Calculated properties

the aqueous equilibrium [VOCl2(H2O)3]⁺ ⇌ [VOCl2(OH)(H2O)2] + H⁺ by LC-ωPBE-D3(BJ)/SMD//B3LYP-D4 with no outer waters and a literature proton hydration energy (remark: the same calculation in ωB97M-V/SMD missed its lab check; the method's mean absolute error on like measurements is 4.1 log units) => negative base-10 logarithm of the acid dissociation constant at 25 °C -11.8
the aqueous equilibrium [Cu(NH2OH)(H2O)3]⁺ ⇌ [Cu(NH2OH)(OH)] + 2 H2O + H⁺, ligand, in any protonation state: hydroxylamine by PBE0-D3(BJ)/SMD//B3LYP-D4 with 12 explicit outer waters (remark: the same calculation in ωB97M-V/SMD missed its lab check; the method's mean absolute error on like measurements is 2.2 log units) => negative base-10 logarithm of the acid dissociation constant at 25 °C 6.6
the aqueous equilibrium C4H6O5 ⇌ C4H5O5⁻ + H⁺, ligand, in any protonation state: L-malate by ωB97M-V/SMD//B3LYP-D4 with 12 explicit outer waters (remark: the method's mean absolute error on like measurements is 1.1 log units) => negative base-10 logarithm of the acid dissociation constant at 25 °C 6.0, standard free energy of reaction (ΔG°_r, 25 °C) 34.2 kJ/mol
ionization of [MoO(OH)(H₂O)₄]²⁺ in water to H⁺ and the conjugate base [MoO(OH)₂(H₂O)₃]⁺ by PBE0-D3(BJ)/SMD//B3LYP-D4 with no outer waters and a literature proton hydration energy (remark: the same calculation in ωB97M-V/SMD missed its lab check; the method's mean absolute error on like measurements is 4.1 log units) => negative base-10 logarithm of the acid dissociation constant at 25 °C -6.6
the aqueous equilibrium [Ce(H2O)8]³⁺ ⇌ [Ce(OH)(H2O)7]²⁺ + H⁺ by PBE0-D3(BJ)/SMD//B3LYP-D4 with no outer waters and a literature proton hydration energy (remark: the same calculation in ωB97M-V/SMD missed its lab check; the method's mean absolute error on like measurements is 4.1 log units) => negative base-10 logarithm of the acid dissociation constant at 25 °C 9.1
H⁺ release from [Ru(NH₃)₂(H₂O)₄]³⁺ to form [Ru(NH₃)₂(OH)(H₂O)₃]²⁺ in aqueous solution by PBE0-D3(BJ)/SMD//B3LYP-D4 with no outer waters and a literature proton hydration energy (remark: the same calculation in ωB97M-V/SMD missed its lab check; the method's mean absolute error on like measurements is 4.1 log units) => negative base-10 logarithm of the acid dissociation constant at 25 °C -3.6
[Zn(NH₃)₂(H₂O)₄]²⁺ = [Zn(NH₃)₂(OH)(H₂O)₂]⁺ + H₂O + H⁺ (aqueous) by r²SCAN-D4/SMD//B3LYP-D4 with 12 explicit outer waters (remark: the same calculation in ωB97M-V/SMD missed its lab check; the method's mean absolute error on like measurements is 2.6 log units) => negative base-10 logarithm of the acid dissociation constant at 25 °C 7.6
aqueous equilibrium [MnCl3(H2O)2]⁻ ⇌ [MnCl3(OH)]²⁻ + H2O + H⁺ by PBE0-D3(BJ)/SMD//B3LYP-D4 with 12 explicit outer waters (remark: the same calculation in ωB97M-V/SMD missed its lab check; the method's mean absolute error on like measurements is 2.2 log units) => negative base-10 logarithm of the acid dissociation constant at 25 °C 8.0
dissociation of [WO₃(OH)]⁻ into [WO₄]²⁻ and H⁺ in water by LC-ωPBE-D3(BJ)/SMD//B3LYP-D4 with no outer waters and a literature proton hydration energy (remark: the same calculation in ωB97M-V/SMD missed its lab check; the method's mean absolute error on like measurements is 4.1 log units) => negative base-10 logarithm of the acid dissociation constant at 25 °C 10.9
aqueous hydrolysis step [GeCl₃(OH)₂]⁻ + H₂O → [GeCl₃(OH)₃]²⁻ + H⁺ by PBE0-D3(BJ)/SMD//B3LYP-D4 with 12 explicit outer waters (remark: the same calculation in ωB97M-V/SMD missed its lab check; the method's mean absolute error on like measurements is 2.2 log units) => negative base-10 logarithm of the acid dissociation constant at 25 °C 6.9
the aqueous equilibrium [Rh(OH)3(H2O)3] ⇌ [Rh(OH)4(H2O)2]⁻ + H⁺ by DLPNO-CCSD(T)/CBS//B3LYP-D4 plus ωB97M-V/SMD solvation with no outer waters and a literature proton hydration energy (remark: the same calculation in ωB97M-V/SMD missed its lab check; the method's mean absolute error on like measurements is 4.4 log units) => negative base-10 logarithm of the acid dissociation constant at 25 °C 12.3
aqueous equilibrium C4H15N3²⁺ ⇌ C4H14N3⁺ + H⁺, ligand, in any protonation state: diethylenetriamine by ωB97M-V/C-PCM//B3LYP-D4 with no outer waters and a literature proton hydration energy (remark: the same calculation in ωB97M-V/SMD missed its lab check) => negative base-10 logarithm of the acid dissociation constant at 25 °C 3.9
H⁺ release from [Fe(C₆H₅N₃)(H₂O)₅]³⁺ to form [Fe(C₆H₅N₃)(OH)(H₂O)₄]²⁺ in aqueous solution, ligand, in any protonation state: benzotriazole by LC-ωPBE-D3(BJ)/SMD//B3LYP-D4 with no outer waters and a literature proton hydration energy (remark: the same calculation in ωB97M-V/SMD missed its lab check; the method's mean absolute error on like measurements is 4.1 log units) => negative base-10 logarithm of the acid dissociation constant at 25 °C -6.1
deprotonation of C₄H₈NO₄⁺ to C₄H₇NO₄ and H⁺ in aqueous solution, ligand, in any protonation state: iminodiacetate by LC-ωPBE-D3(BJ)/SMD//B3LYP-D4 with no outer waters and a literature proton hydration energy (remark: the same calculation in ωB97M-V/SMD missed its lab check; the method's mean absolute error on like measurements is 3.8 log units) => negative base-10 logarithm of the acid dissociation constant at 25 °C 2.2
dissociation of [TaF₅(OH)]⁻ into [TaOF₅]²⁻ and H⁺ in water by ωB97M-V/SMD//B3LYP-D4 with no outer waters and a literature proton hydration energy (remark: this method missed its lab check; the method's mean absolute error on like measurements is 4.1 log units) => negative base-10 logarithm of the acid dissociation constant at 25 °C 7.4, standard free energy of reaction (ΔG°_r, 25 °C) 42.1 kJ/mol
dissociation step [CaCl(H₂O)₆]⁺ = [CaCl(OH)(H₂O)₅] + H⁺ (aqueous) by LC-ωPBE-D3(BJ)/SMD//B3LYP-D4 with no outer waters and a literature proton hydration energy (remark: the same calculation in ωB97M-V/SMD missed its lab check; the method's mean absolute error on like measurements is 4.1 log units) => negative base-10 logarithm of the acid dissociation constant at 25 °C 16.8
ionization of [Ru(C₂H₄NO₂)(H₂O)₄]²⁺ in water to H⁺ and the conjugate base [Ru(C₂H₄NO₂)(OH)(H₂O)₃]⁺, ligand, in any protonation state: glycinate by r²SCAN-D4/SMD//B3LYP-D4 with 12 explicit outer waters (remark: the same calculation in ωB97M-V/SMD missed its lab check; the method's mean absolute error on like measurements is 2.6 log units) => negative base-10 logarithm of the acid dissociation constant at 25 °C -3.0
[Fe(C₃H₃O₄)(H₂O)₅]²⁺ = [Fe(C₃H₂O₄)(H₂O)₄]⁺ + H₂O + H⁺ (aqueous), ligand, in any protonation state: malonate by r²SCAN-D4/SMD//B3LYP-D4 with 12 explicit outer waters (remark: the same calculation in ωB97M-V/SMD missed its lab check; the method's mean absolute error on like measurements is 2.6 log units) => negative base-10 logarithm of the acid dissociation constant at 25 °C -4.0
reaction [WO₂(H₂PO₄)(OH)(H₂O)₂](aq) ⇌ [WO₂(HPO₄)(OH)(H₂O)₂]⁻(aq) + H⁺(aq), ligand, in any protonation state: phosphate by DLPNO-CCSD(T)/CBS//B3LYP-D4 plus ωB97M-V/SMD solvation with no outer waters and a literature proton hydration energy (remark: the same calculation in ωB97M-V/SMD missed its lab check; the method's mean absolute error on like measurements is 4.4 log units) => negative base-10 logarithm of the acid dissociation constant at 25 °C 1.3
reaction [TaF(OH)₄(H₂O)](aq) ⇌ [TaF(OH)₅]⁻(aq) + H⁺(aq) by PBE0-D3(BJ)/SMD//B3LYP-D4 with 12 explicit outer waters (remark: the same calculation in ωB97M-V/SMD missed its lab check; the method's mean absolute error on like measurements is 2.2 log units) => negative base-10 logarithm of the acid dissociation constant at 25 °C 6.7
dissociation step [Ni(C₂H₃O₂)(H₂O)₅]⁺ = [Ni(C₂H₃O₂)(OH)(H₂O)₄] + H⁺ (aqueous), ligand, in any protonation state: acetate by ωB97M-V/C-PCM//B3LYP-D4 with no outer waters and a literature proton hydration energy (remark: the same calculation in ωB97M-V/SMD missed its lab check) => negative base-10 logarithm of the acid dissociation constant at 25 °C 11.6
ionization of [VCl(H₂O)₅]²⁺ in water to H⁺ and the conjugate base [VCl(OH)(H₂O)₄]⁺ by r²SCAN-D4/SMD//B3LYP-D4 with 12 explicit outer waters (remark: the same calculation in ωB97M-V/SMD missed its lab check; the method's mean absolute error on like measurements is 2.6 log units) => negative base-10 logarithm of the acid dissociation constant at 25 °C -1.5
dissociation of [VO₂F(OH)]⁻ into [VO₃F]²⁻ and H⁺ in water by ωB97M-V/C-PCM//B3LYP-D4 with no outer waters and a literature proton hydration energy (remark: the same calculation in ωB97M-V/SMD missed its lab check) => negative base-10 logarithm of the acid dissociation constant at 25 °C 18.0
the aqueous equilibrium C2H5NO2 ⇌ C2H4NO2⁻ + H⁺, ligand, in any protonation state: glycinate by DLPNO-CCSD(T)/CBS//B3LYP-D4 plus ωB97M-V/SMD solvation with no outer waters and a literature proton hydration energy (remark: the same calculation in ωB97M-V/SMD missed its lab check; the method's mean absolute error on like measurements is 3.2 log units) => negative base-10 logarithm of the acid dissociation constant at 25 °C 11.5